We ran r2SCAN on Li3AcSb2 (space group P-3m1) and found that its calculated band gap is 0.59 eV. We ran N12-SX on Ge2Ga2S5 (space group P-3m1) (-3.6% biaxial strain in the (0001) plane) and found that its calculated band gap is 0.00 eV. When CTe2 (carbon ditelluride) (space group R-3c) (at 1 GPa) is calculated with HLE17, the calculated band gap is 1.13 eV. We ran r2SCAN on Ba3CaTa4Ir4 (space group I4mm) (+2.4% uniaxial strain along [100], other dimensions held) and found that its calculated band gap is 0.00 eV. When NaMgYI6 (space group P312) (on the lattice of NaMgBiI6) is calculated with HSE06, the calculated band gap is 3.91 eV. We ran HISS on Ti7Ru (space group I4/mmm) and found that its calculated band gap is 0.00 eV. When CuAl3As2S2 (space group P-4m2) is calculated with mBJ, the calculated band gap is 1.77 eV. We ran HSE12 on Cs2NiRhS4 (space group P2/c) (-2% uniaxial strain along [010]) (remark: doubtful) and found that its calculated band gap is 0.26 eV. When VSi2C3 (space group Cm) is calculated with r2SCAN+rVV10, the calculated band gap is 0.00 eV. When GeBi2S2Te2 (space group Imm2) (at 2 GPa) is calculated with r2SCAN, the calculated band gap is 0.00 eV. We ran WC on Sn2Pb2SeTe3 (space group C2/m) (remark: doubtful: the gap is so narrow that the bands may be crossed or inverted) and found that its calculated band gap is 0.04 eV. We ran HSE06 on TiMoReS6 (space group P3m1) (at 1 GPa) and found that its calculated band gap is 0.00 eV. When 2H-CuGaO2 (space group P63/mmc) is calculated with GW (G₀W₀@PBEsol), the calculated band gap is 2.15 eV. As measured, CuGaO2 (delafossite) has an optical gap of 3.6 eV (direct absorption edge). We ran r2SCAN+rVV10+SOC on C10H9BrClNO2 (space group P2_1) and found that its calculated band gap is 4.11 eV. When Cu2CdGeS3Te (space group Cm) is calculated with evGW0@r2SCAN, the calculated band gap is 0.83 eV. When Ti5Mo4Ni (space group P4/mmm) is calculated with r2SCAN, the calculated band gap is 0.00 eV. When ZrMo2O8 (zirconium(IV) molybdate) (space group P-3m1) (+2% uniaxial strain along [1-100]) is calculated with HSE06+D3, the calculated band gap is 4.70 eV. When Mn2Fe2Ni3 (space group R3m) (at 5 GPa) is calculated with PBEsol+DMFT, the calculated band gap is 0.00 eV. When Pb2Nd2ZnW2O12 (space group R-3) is calculated with HSE06, the calculated band gap is 3.85 eV. When GaInAl2N4 (space group C2/m) (+1.5% uniaxial strain along [001], other dimensions held) is calculated with r2SCAN, the calculated band gap is 2.61 eV. When AgHgInTe3 (space group Cm) is calculated with PBE0-1/3, the calculated band gap is 1.40 eV. When Fe4Pt3Pd (space group Pmmm) is calculated with AM05, the calculated band gap is 0.00 eV. When InGaF6 (space group R-3) is calculated with r2SCAN, the calculated band gap is 5.44 eV. We ran TM on Ni2CoCuIn2 (space group P3m1) and found that its calculated band gap is 0.00 eV.